Computed values

near-interfacial (V_O + NH) defect in a-SiO2/a-InGaZnO4 heterostructure model 2, 6.6 Å into the amorphous InGaZnO4 from interface 1 by r2SCAN (remark: one site in one model; a nearby site is lower; a lower state of another sort isn't counted; a lower structure may be missing; the passivant doesn't stay bonded at the defect; not checked against measurements) => binding energy (positive if bound) relative to a free NH radical (Fermi level at the VBM of amorphous InGaZnO4) 3.08 eV, binding energy (positive if bound) relative to a free NH radical (Fermi level at mid-gap of amorphous InGaZnO4) 4.49 eV
O vacancy with added NH near the a-Al2O3/a-InGaZnO4 interface, 5.1 Å into the amorphous Al2O3 from interface 1 by r2SCAN (remark: one site in one model; not checked against measurements) => binding energy (positive if bound) relative to a free NH radical (charge 0 before and after) 7.04 eV